Calculated properties

Compound & Method & Result \\
\hline
Cu(110) with one Cu atom 1.2 Å below the surface replaced by In & rev-vdW-DF2 & height of In above the clean surface's top atoms -0.47 Å; displacement of In from the lattice site 0.69 Å; distance from In to the nearest Cu 2.60 Å; Bader charge of In 0.35 e; largest displacement of a host atom 0.41 Å \\
substitutional In on one Si site 0.4 Å below the Si-terminated NbSi$_2$(10$\bar{1}$2) surface & rev-vdW-DF2 & height of In above the clean surface's top atoms 0.20 Å; displacement of In from the lattice site 0.59 Å; distance from In to the nearest Si 2.90 Å; distance from In to the nearest Nb 2.98 Å; Bader charge of In 0.06 e; largest displacement of a host atom 0.07 Å \\